crystal	symmetry	system	method	remark	result
barium palladium germanide BaPdGe	P213, cubic	(0 0 1) surface, 13.5 Å thick film	HISS	-	calculated band gap 0.00 eV
intermetallic LiMnPt2Sn2	P-4m2, tetragonal	-	r²SCAN+rVV10	-	near-Fermi-level density of states (DOS, window half-width ≈ 0.4 eV) 0.482 states/eV per atom; spin polarisation near the Fermi level -12.50 %; largest on-site spin moment 4.152 μ_B; ΔH_mix relative to LiPtSn (F-43m) and MnPtSn (F-43m) 4.424 meV atom⁻¹
Ir4CoAl5	P4/mmm	(101) surface, 11.6 Å film	LDA	-	near-Fermi-level density of states (DOS, window half-width ≈ 0.2 eV) 0.398 states/eV per atom; largest on-site spin moment 0.001 μ_B
intermetallic HfPd2Au6	C2/m, monoclinic	(1 0 0) surface, 11.7 Å thick film	HSE06	doubtful: it includes the strain energy of another functional's geometry	surface energy 1.01 J/m^2
Sr4GeSeI2	P2/m, monoclinic	neutral missing germanium atom, 32-atom supercell, referenced to the pure elements	PBEsol	-	defect formation energy 2.19 eV
intermetallic MgSc2Au4In	R-3m, rhombohedral	(11-20) surface, 11.7 Å thick film	SOGGA	doubtful: it includes the strain energy of another functional's geometry	surface energy 1.24 J/m^2
Ti2NbC	-	(100) film, about 10 Å thick (on the ordered crystal's own axes), with Al for the outermost Ti	HSE12s	-	near-Fermi-level density of states (DOS, window half-width ≈ 0.2 eV) 0.542 states/eV per atom
tin monoselenide	P21/m, monoclinic	free-standing 2D crystal, 2-layer stack	PBEsol	doubtful: the cells may differ in a second way, such as a distortion that only some of them made, so their differences needn't come from the stated change	directionally averaged hole effective mass (harmonic mean) 0.263 m0
Ta6S11Br	P3, trigonal	long dopant–dopant distance	r²SCAN+D3(BJ)-ATM	-	near-Fermi-level density of states (DOS, window half-width ≈ 0.4 eV) 0.515 states/eV per atom
strontium magnesium platinum silicide SrMg2PtSi	I4mm, tetragonal	(1 0 0) surface, 11.0 Å thick film	HSE06	-	calculated band gap 0.00 eV
titanium cobalt silicide Ti2Co3Si	P63/mmc, hexagonal	hafnium-on-titanium substitution, 1-in-12 replacement	HISS	-	near-Fermi-level density of states (DOS, window half-width ≈ 0.4 eV) 0.510 states/eV per atom
intermetallic TiNbMnRu	P4mm, tetragonal	(1 1 0) surface, 10.7 Å thick film	r2SCAN	-	near-Fermi-level density of states (DOS, window half-width ≈ 0.2 eV) 0.643 states/eV per atom
Fr2NiH3F	Fmm2, orthorhombic	-	HSE06	doubtful	directionally averaged hole effective mass (harmonic mean) 6.846 m0
InSiTe3	-	neutral missing tellurium atom in a sheet, 30-atom supercell	SCAN+rVV10	doubtful	IP 5.37 eV
Fr2WOCl5	I4mm, tetragonal	(1 0 0) surface, 14.3 Å thick film	HISS	-	calculated band gap 0.00 eV
CsZnI3	C2/m	-	PBEsol	-	unit-cell edge length a 12.79 Å; b-axis lattice constant 10.74 Å; unit cell dimension c 6.178 Å; density ρ 4.531 g/cm³; mean NN distance 2.841 Å; lattice parameter β (conventional cell) 92.22 °
BaPtGa	P213	(001) surface, 13.6 Å film	AM05	-	electron work function 2.27 eV
intermetallic La2NiAg	P21/m, monoclinic	neutral missing silver atom, 32-atom supercell	HSE06	-	near-Fermi-level density of states (DOS, window half-width ≈ 0.4 eV) 0.722 states/eV per atom
In3Ga5Se6S2	P3m1	neutral Li interstitial, 48-atom cell, from the pure elements	HSE06+D3(BJ)	doubtful: it includes the strain energy of another functional's geometry	defect formation energy -0.41 eV
barium copper selenide BaCu4Se3	Cmcm, orthorhombic	bismuth-on-selenium substitution (6-fold site), 1-in-12 replacement	HSE06	doubtful: it includes the strain energy of another functional's geometry	energy of substitution 1.96 eV
intermetallic Ca2Pd4Ga3Sn	P-4m2, tetragonal	neutral tin antisite on the palladium site (site 2 of 3), 30-atom supercell, referenced to the pure elements	HSE06	doubtful: it includes the strain energy of another functional's geometry	defect formation energy 1.54 eV
ruthenium palladium arsenide RuPdAs	F-43m, cubic	(1 1 0) surface, 10.1 Å thick film	HSE06	doubtful: it includes the strain energy of another functional's geometry	surface energy 1.46 J/m^2
intermetallic MgNi2Al	Fm-3m, cubic	(1 1 0) surface, 6.2 Å thick film	HSE06	-	calculated band gap 0.00 eV
RuCuAl2	Fm-3m	Cd substituting for Al, 1 in 16	LDA	-	energy of substitution 1.67 eV
hafnium tin oxide HfSnO4	Pmmm, orthorhombic	bismuth-on-hafnium substitution (site 2 of 2), 1-in-4 replacement	WC	doubtful	M_tot per cell 0.118 μ_B; largest on-site spin moment 0.015 μ_B
MgCu4Sn-type MgYNi4	-	neutral missing magnesium atom, 24-atom supercell	PBEsol	-	near-Fermi-level density of states (DOS, window half-width ≈ 0.4 eV) 0.876 states/eV per atom
intermetallic La5Ru3Ga2	I213, cubic	germanium-on-gallium substitution, 1-in-8 replacement	HSE06	-	calculated highest occupied to lowest unoccupied eigenvalue gap 0.000 eV
intermetallic Au2CuAg5	I4/mmm, tetragonal	-	r2SCAN	-	density ρ 12.42 g/cm³; mean NN distance 2.853 Å; unit-cell edge length a 5.706 Å; unit cell dimension c 8.188 Å; mean nearest-neighbour (NN) distance of copper for a coordination number of 12 2.867 Å; mean nearest-neighbour (NN) distance of silver for a coordination number of 12 2.867 Å
intermetallic ScHfRhZn	P4mm, tetragonal	(1 1 0) surface, 6.9 Å thick film	HSE06	-	electron work function 4.00 eV
copper manganese telluride Cu4MnTe4	I-42m, tetragonal	-	PBEsol	-	lowest optical-branch frequency at the BZ center (negative for an imaginary mode) 56.61 cm⁻¹
intermetallic Ta4WCr	P4/mmm, tetragonal	(1 1 0) surface, 9.0 Å thick film	PBEsol	-	near-Fermi-level density of states (DOS, window half-width ≈ 0.2 eV) 0.980 states/eV per atom
intermetallic Fe2Pt2PdNi2	C2/m, monoclinic	(1 0 0) surface, 8.1 Å thick film	r²SCAN+rVV10	-	near-Fermi-level density of states (DOS, window half-width ≈ 0.2 eV) 0.730 states/eV per atom; spin polarisation near the Fermi level -62.55 %; largest on-site spin moment 3.299 μ_B